First-principles data

Calculations on the point defect $\mathrm{Co_{Al}}$ in wurtzite aluminum nitride (charge +1, spin 5/2, about C3v symmetry, nucleus: N with 4 Al at 1.89 Å, 4.74 Å from the atom with the most spin, mean of 9 alike) with r²SCAN on HSE06 geometries (remark: in a test radical the isotropic part was over 25% off the all-electron value) yield a ¹⁴N Fermi contact hyperfine constant of 0.38 MHz and a ¹⁴N anisotropic hyperfine constant b (A∥ = a + 2b) of 0.21 MHz.
Calculations on $\mathrm{Mg_{B}}$-$\mathrm{H_{i}}$ in h-boron nitride (at the measured lattice, charge +1, spin 1/2, about C1 symmetry, nucleus: N with 2 B at 1.44 Å and 1 Mg at 2.00 Å, with the most spin) with r²SCAN on HSE06 geometries (remark: in a test radical the isotropic part was over 25% off the all-electron value) yield a ¹⁴N Fermi contact hyperfine constant of 43.6 MHz and a ¹⁴N anisotropic hyperfine constant b (A∥ = a + 2b) of 27.2 MHz.
Calculations on Pt on Ga's site in wurtzite GaN [P63mc] (charge -1, spin 1, about C3v symmetry, nucleus: N with 4 Ga at 1.93 to 1.96 Å, 4.96 Å from the atom with the most spin, mean of 6 alike) with HSE06 yield a ¹⁴N Fermi contact hyperfine constant of 1.93 MHz, a ¹⁴N anisotropic hyperfine constant b (A∥ = a + 2b) of 0.26 MHz, a C$_Q$(¹⁴N) of -0.16 MHz, an asymmetry parameter η of 0.54, a spin density integrated over the atom's Voronoi cell of 0.010 electrons and an atomic s spin population ρ$_s$ (PAW sphere) of 0.001 electrons.
Calculations on the point defect $\mathrm{Ag_{Si}}$ in β-silicon nitride (charge -1, spin 1, about Cs symmetry, nucleus: N with 2 Si at 1.64 to 1.66 Å and 1 Ag at 2.02 Å, 2.02 Å from the atom with the most spin, mean of 2 alike) with PBEsol on HSE06 geometries yield a ¹⁴N Fermi contact hyperfine constant of 4.31 MHz, a ¹⁴N anisotropic hyperfine constant b (A∥ = a + 2b) of 2.17 MHz, a C$_Q$(¹⁴N) of -1.33 MHz and a spin density integrated over the atom's Voronoi cell of 0.181 electrons.